First-principles data

Task: estimate the r2SCAN+rVV10 + transition-state theory with a kT/h prefactor result for Si• with Ge, O and Si back bonds near the interface of HfO2/SiO2 on Si0.75Ge0.25(001) coherently strained to Si (0.6 Å into the Si0.75Ge0.25 from interface 1, the upper (001) face of Si0.75Ge0.25 against SiO2, total charge 0, reaction: Si-H + HF → Si-F + H2) (remark: one path at one site in one model; not checked against measurements).
Answer: base-10 logarithm of the zero-point-corrected forward rate in s⁻¹ at 125 °C 4.3, base-10 logarithm of the zero-point-corrected forward rate in s⁻¹ at 400 °C 8.1, base-10 logarithm of the reverse rate constant (s⁻¹) including zero-point energy at 125 °C -18.0 and base-10 logarithm of the reverse rate constant (s⁻¹) including zero-point energy at 400 °C -5.1

Task: estimate the r2SCAN+rVV10 + transition-state theory with a kT/h prefactor result for an O_3≡Si• defect near the SiO2/Si(001) interface (model 2) (2.6 Å into the amorphous SiO2 from interface 1, total charge 0, reaction: Si• + H2O → Si-OH + H) (remark: one path at one site in one model; not checked against measurements).
Answer: base-10 logarithm of the zero-point-corrected forward rate in s⁻¹ at 125 °C 2.6, base-10 logarithm of the zero-point-corrected forward rate in s⁻¹ at 400 °C 7.1, base-10 logarithm of the reverse rate constant (s⁻¹) including zero-point energy at 125 °C -5.8 and base-10 logarithm of the reverse rate constant (s⁻¹) including zero-point energy at 400 °C 2.1

Task: estimate the HISS + transition-state theory with a kT/h prefactor result for the Si DB (back-bond neighbors: 1 Ge, 1 O, 1 Si) near the SiO2/strained Si0.5Ge0.5(001) interface (in-plane lattice constant of Si) (0.7 Å into the Si0.5Ge0.5 from interface 2, total charge +1, reaction: among the atoms of Si-H + H on an anion, a step that breaks O-H and forms H-H) (remark: one path at one site in one model; a more direct path may be much lower; the H2 is bound to the site; the same calculation in HSE06 missed its lab check).
Answer: base-10 logarithm of the zero-point-corrected forward rate in s⁻¹ at 125 °C 10.8 and base-10 logarithm of the zero-point-corrected forward rate in s⁻¹ at 400 °C 11.9

Task: estimate the r2SCAN+rVV10 + transition-state theory with a kT/h prefactor result for a regular Hf-O bond near the interface of HfO2/nitrided SiO2 on Si(001) (1.1 Å into the amorphous SiO2 from interface 2, the first interface of SiO2 with HfO2, total charge 0, reaction: Hf-O + H2O → Hf-OH + H-O) (remark: one path at one site in one model; not checked against measurements).
Answer: base-10 logarithm of the zero-point-corrected forward rate in s⁻¹ at 125 °C -13.4 and base-10 logarithm of the zero-point-corrected forward rate in s⁻¹ at 400 °C -2.4

Q: What does HISS + transition-state theory with a kT/h prefactor give for a vacant N site near the interface of SiO2 on both polar faces of GaN (1.3 Å into the GaN from interface 1, the Ga face, (0001), of GaN against SiO2, total charge +2, reaction: H in the N vacancy → the vacancy + H on a nearby anion) (remark: one path at one site in one model; not checked against measurements)?
A: The base-10 logarithm of the zero-point-corrected forward rate in s⁻¹ at 125 °C is -5.3, the base-10 logarithm of the zero-point-corrected forward rate in s⁻¹ at 400 °C is 2.4, the base-10 logarithm of the reverse rate constant (s⁻¹) including zero-point energy at 125 °C is -8.6 and the base-10 logarithm of the reverse rate constant (s⁻¹) including zero-point energy at 400 °C is 0.4.

Q: What does r2SCAN + transition-state theory with a kT/h prefactor give for a trivalent carbon defect bonded to three silicon atoms near the interface of SiO2 on the polar faces of 4H-SiC (0.8 Å into the 4H-SiC from interface 2, the C face, (000-1), of 4H-SiC against SiO2, total charge 0, reaction: C-H + H2O → C-OH + H2) (remark: one path at one site in one model; the reactants have a lower arrangement; not checked against measurements)?
A: The base-10 logarithm of the zero-point-corrected forward rate in s⁻¹ at 125 °C is -61.0 and the base-10 logarithm of the zero-point-corrected forward rate in s⁻¹ at 400 °C is -30.6.

Q: What does HISS + transition-state theory with a kT/h prefactor give for O vacancy near the amorphous SiO2/amorphous InGaZnO4 interface (5.9 Å into the amorphous SiO2 from interface 2, total charge 0, reaction: Si-Si + H2 → Si-H + H-Si) (remark: one path at one site in one model; may include a change elsewhere in the stack; not checked against measurements)?
A: The base-10 logarithm of the zero-point-corrected forward rate in s⁻¹ at 125 °C is -21.6, the base-10 logarithm of the zero-point-corrected forward rate in s⁻¹ at 400 °C is -7.3, the base-10 logarithm of the reverse rate constant (s⁻¹) including zero-point energy at 125 °C is -14.4 and the base-10 logarithm of the reverse rate constant (s⁻¹) including zero-point energy at 400 °C is -3.0.

Task: estimate the HISS + transition-state theory with a kT/h prefactor result for regular O site near the interface between amorphous InGaZnO4 and amorphous HfO2 on top of it (2.7 Å into the amorphous InGaZnO4 from interface 1, total charge +1, reaction: O-H → H on another O, sought towards the channel's middle) (remark: one path at one site in one model; may include a change elsewhere in the stack; not checked against measurements).
Answer: base-10 logarithm of the zero-point-corrected forward rate in s⁻¹ at 125 °C 5.5, base-10 logarithm of the zero-point-corrected forward rate in s⁻¹ at 400 °C 8.8, base-10 logarithm of the reverse rate constant (s⁻¹) including zero-point energy at 125 °C 9.8 and base-10 logarithm of the reverse rate constant (s⁻¹) including zero-point energy at 400 °C 11.3

Q: What does r2SCAN + transition-state theory with a kT/h prefactor give for an oxygen vacancy close to the interface between amorphous Al2O3 and (-201) β-Ga2O3 (1.0 Å into the amorphous Al2O3 from interface 2, total charge +1, reaction: H in the O vacancy → the vacancy + H on a nearby anion) (remark: one path at one site in one model; not checked against measurements)?
A: The base-10 logarithm of the zero-point-corrected forward rate in s⁻¹ at 125 °C is -24.9 and the base-10 logarithm of the zero-point-corrected forward rate in s⁻¹ at 400 °C is -9.2.

Q: What does HSE06 + transition-state theory with a kT/h prefactor give for O vacancy near the amorphous HfO2/amorphous InGaZn4O7 interface (1.8 Å into the amorphous HfO2 from interface 2, total charge +2, reaction: H in the O vacancy + H on a nearby anion → the vacancy + H2) (remark: one path at one site in one model; not checked against measurements)?
A: The base-10 logarithm of the zero-point-corrected forward rate in s⁻¹ at 125 °C is 0.6 and the base-10 logarithm of the zero-point-corrected forward rate in s⁻¹ at 400 °C is 5.8.

Q: What does r2SCAN + transition-state theory with a kT/h prefactor give for an N vacancy near the interface of Si3N4 on the polar faces of GaN (1.4 Å into the amorphous Si3N4 from interface 2, the N face, (000-1), of GaN against Si3N4, total charge +1, reaction: the N vacancy + H2 → 2 H on its cations) (remark: one path at one site in one model; the bonds that change differ from those named; the reactants have a lower arrangement; not checked against measurements)?
A: The base-10 logarithm of the zero-point-corrected forward rate in s⁻¹ at 125 °C is 4.5 and the base-10 logarithm of the zero-point-corrected forward rate in s⁻¹ at 400 °C is 8.2.

Task: estimate the RPBE + transition-state theory with a kT/h prefactor result for a Si dangling bond (backed by three Si, a centre of the Pb family) near the interface of SiO2 on Si0.75Ge0.25(110) strained to Si (0.9 Å into the Si0.75Ge0.25 from interface 1, total charge 0, reaction: Si• + HF → Si-F + H) (remark: one path at one site in one model; the released atom ends up bonded, not free; not checked against measurements).
Answer: base-10 logarithm of the zero-point-corrected forward rate in s⁻¹ at 125 °C 4.4, base-10 logarithm of the zero-point-corrected forward rate in s⁻¹ at 400 °C 8.1, base-10 logarithm of the reverse rate constant (s⁻¹) including zero-point energy at 125 °C 0.1 and base-10 logarithm of the reverse rate constant (s⁻¹) including zero-point energy at 400 °C 5.6